{"formula": "Sn2Ge2Te3Se", "case": "nanosheet", "xc": "RPBE", "remark": "doubtful: it includes the strain energy of another functional's geometry", "energy of mixing from SnGeSe2 and SnGeTe2 as such sheets [meV/atom]": 8.594}